r²SCAN run on HfO2 (Pca21), Ti on Hf's site next to interstitial O, in its lowest form at each charge (remark: not checked against measurements) finished: (0/-2) CTL above the VBM = 1.59 eV, pressure derivative of the (0/-2) level position above the valence-band maximum = 5 meV/GPa, ∂(E_CBM − ε(0/-2))/∂P = 7 meV/GPa
r²SCAN run on 4H-silicon carbide (P63mc, No. 186), substitutional manganese on the silicon site, Si(k) site, total magnetization 3 μ_B (q = 0) and 4 μ_B (q = -1) (remark: this method missed its lab check) finished: (0/-1) CTL above the VBM = 1.44 eV, (0/-1) CTL below the CBM = 1.16 eV